Simulation summary

| Crystal | Symmetry | Theory | Lowest zone-center optical phonon frequency (negative if imaginary) [cm-1] |
|---|---|---|---|
| Sc₃CdC | Pm-3m, #221 | DFT-PBE | 119.6 |